Simulation summary

a mean-field microkinetic model on r2SCAN+rVV10//rev-vdW-DF2 (worse than guessing on published processes) run on thermal ALD of RhAl on Al/Rh-terminated RhAl(110) from RhCp(CO)2, then AlI3, then H2, doses: 10 Pa for 2 s then 100 Pa for 10 s then 100 Pa for 10 s, with 5 s purges (remark: this model missed its lab check; the model has no sink for the precursor's carbon, so any that stays limits growth; self-limited growth, off the film's composition) finished: net Al gain per ALD cycle at a substrate temperature of 200 °C = 2.1 atoms/nm²
harmonic transition-state theory on rev-vdW-DF2 run on Ru(tmm)(CO)₂* → Ru(CO)₂* + tmm* on the Ru(0001) surface, tmm: trimethylenemethane (remark: this method missed its lab check on barriers; a ligand is bound by another atom than usual; the saddle has no imaginary mode on a rigid slab) finished: log10 of the reverse rate constant in s⁻¹ at 300 °C, per site at unit coverages = 5.0
rev-vdW-DF2 on r2SCAN+rVV10 geometries run on amorphous Si₄₀O₇₀ cell representing SiOₓ at x = 1.75, reaction Si-Si + NH3 → Si-NH2 + H-Si of one molecule with one Si-Si bond, attack at Si bearing 2 O and 2 Si, leaving Si bearing 3 O and 1 Si at 103°, 112° and 117° to the reacting bond, one 2.37 Å bond chosen for low transition-state energy (remark: the same calculation in r2SCAN+rVV10 missed its lab check on reaction energies; the glass is a bond-switching model; other bonds change too) finished: energy change on reaction, starting from the free gas and the gas-free glass (negative when favoured) = 0.10 eV
HISS run on an O vacancy with added F near the interface of amorphous Al2O3 on amorphous SiO2, 0.5 Å into the amorphous SiO2 from interface 1 (remark: one site in one model; a metastable level in HSE06; includes a wider rearrangement of the stack; the same calculation in HSE06 missed its lab check) finished: ε(+1/0) − E_VBM, a-Al₂O₃ = 5.72 eV, ε(0/-1) − E_VBM, a-Al₂O₃ = 4.35 eV
rev-vdW-DF2 run on O₂ dissociation (O₂* → 2 O*) on Ir(111) with 1.2 preadsorbed Cp ligands per nm², cell cross-section 1.61 nm^2 (remark: this method missed its lab check on clean surfaces' barriers; any barrier to entering the layer is left out) finished: ETS relative to the gas-phase reactant = -1.51 eV
r2SCAN meta-GGA run on amorphous In-Ga-Zn-O (In:Ga:Zn = 5:1:3), O atom (bonded to 1 In and 3 Zn; to 2 In and 2 Zn without the defect; 3.30 Å from the defect) at an O vacancy with one H 2.5 Å away (charge -1; as H on metal; the missing O was bonded to 2 In, 1 Ga and 1 Zn; the metals nearest to the vacant site are In at 1.8 Å, In at 1.9 Å, In at 2.7 Å, In at 3.3 Å and Ga at 3.6 Å) (remark: such values missed their lab check; a learned potential made the glass; it may ionize in a larger cell; metals trap two of the electrons, and in HSE06 such forms are almost never as stable as charge +1) finished: ¹⁷O NMR quadrupolar coupling parameter C_Q = -2.17 MHz, asymmetry parameter of the nuclear quadrupole interaction = 0.25
r2SCAN+rVV10 run on α-cristobalite SiO₂(101) surface with 4.9 single silanol groups per nm², band of the Si-O stretch of O bonded to Hf and Si (mixed with the Hf-O stretch of O bonded to Hf and Si; one mode per cell) at the reacting site after the step Hf-O-H* + TiCl4 → Hf-O-TiCl3* + HCl (earlier: HfCl4 binds at O-H and loses Cl as HCl, then H2O replaces the grafted group's Cl with OH, releasing HCl (three times)), supercell cross-section 1.6 nm² (remark: not checked against measurements; the product may have lower forms) finished: infrared intensity I⊥ (per cell, field perpendicular to the surface plane) = 310 km/mol
HSE06-D3//r2SCAN+rVV10 run on WF₆ on F/H-terminated AlN(10-10) (one F atop every surface Al, one H atop every surface N), molecular adsorption, coverage 1.08 nm⁻² (remark: not checked against measurements) finished: adsorption energy, defined as E(adsorbate/surface) − E(surface) − E(free adsorbate) = -0.51 eV
r2SCAN meta-GGA run on rock-salt magnesium oxide, tin-on-magnesium substitution, overall spin moment 0 μB when the defect charge is +2, 1 μB when it is +1 (remark: one charge is never the lowest (negative U); from an extrapolated curve; such values missed their lab check) finished: Franck–Condon energy EFC in final charge state +1, from the ground-state geometry of initial charge state +2 = 1.45 eV, Huang–Rhys factor for lattice relaxation after the charge-state change +2 → +1, evaluated in charge state +1 = 19
PBEsol on HSE06 geometries run on beta-Ga2O3 in C2/m, Br on O's site, charge +2, spin 1/2, on the O site with 3 Ga at a mean 1.91 Å, about C1 symmetry, nucleus: O with 3 Ga at 1.93 to 2.16 Å, with the most spin (remark: this charge is never the stable one) finished: ¹⁷O isotropic hyperfine coupling constant = -40.5 MHz, A_dip(¹⁷O) (A∥ = A_iso + 2A_dip) = -71.4 MHz, CQ(¹⁷O) = -5.08 MHz, integrated spin magnetization in the atom's Voronoi volume = 0.463 electrons
r2SCAN+rVV10 run on fluorinated α-Al2O3(0001), with 10.2 F per nm², ligand transfer F* + CCl4 → Cl* + CFCl3, which hands Cl to a top Al atom (originally bonded to 2 O and 2 F), 1.37 nm² cell (remark: this method missed its lab check on barriers; the starting site has a lower form) finished: ΔE‡ relative to the adsorbed state = 0.37 eV, transition-state energy vs. reactants at infinite separation = -0.06 eV, barrier for the reverse step, starting from the adsorbed products = 0.35 eV, overall activation energy with desorption included, taken as the largest climb from any state to a later one = 0.37 eV
r2SCAN with half a core hole run on amorphous In-Ga-Zn oxide (In:Ga:Zn = 2:1:3), O atom (of a hydroxyl; neighbours Ga at 1.98 Å (which has 4 O), Zn at 2.25 Å (5 O), In at 2.29 Å (6 O); H at 0.975 Å; 0.97 Å from the defect) at interstitial H (charge +1; as a hydroxyl; nearest metals Ga at 2.4 Å, Zn at 2.6 Å, Zn at 2.7 Å, In at 2.7 Å and Ga at 3.0 Å) (remark: such values missed their lab check; a learned potential made the glass) finished: O K-edge NEXAFS onset shift referenced to the same atom without the defect = 1.81 eV, O K-edge absorption centroid shift relative to the same atom without the defect = 0.97 eV